- rhombohedral ordered Na₀.₅Li₀.₅TaO₃ (R3, rhombohedral), (101̄0) biaxial strain, ε = -3%: HSE06@PBE theoretical band gap Eg 5.2 eV
- rhombohedral PtBiSb (R3, rhombohedral), -1.5% biaxial (0001) strain at constant perpendicular cell length: r²SCAN average nearest-neighbor distance ⟨dNN⟩ 2.694 Å, minimum first-shell distance around Sb 2.645 Å, distance from Sb to its farthest first-shell neighbor 2.901 Å